## clean Al(111) surface, surface Al atom (bonded to 8 Al, and to W of the adsorbate; 0.1 Å below the adsorbate-free surface's top heavy atom; one of 3 alike) beside the adsorbed product of the step W(CO)5* → W(CO)4* + CO* (earlier: W(CO)6 dissociates at its bond to CO), coverage = 0.91/nm2
PBEsol ΔSCF on r2SCAN+rVV10 geometries results
remark: its lab check passed, but had no case like this; the product may have lower forms
core-level Al 2p3/2 binding energy (from the Fermi level, calibrated to one measured line): 72.63 eV
core-level Al 2p3/2 binding-energy shift (relative to the substrate's own line): -0.01 eV